{"compound": "reduced-density amorphous InGaZnO4 (ρ = 4.75 g cm⁻³)", "system": "O atom (bonded to 2 Ga and 1 Zn; 2.99 Å from the defect) at an O vacancy (charge +2; the missing O was bonded to 3 In and 1 Ga; nearest metals In at 2.4 Å, In at 2.6 Å, Ga at 2.7 Å, In at 3.0 Å and Zn at 3.6 Å)", "method": "HSE06 on r2SCAN geometries", "remark": "such values missed their lab check; a learned potential made the glass; the structure isn't a minimum in HSE06; includes a lasting rearrangement of the glass", "quadrupole coupling C_Q of ¹⁷O [MHz]": 4.89}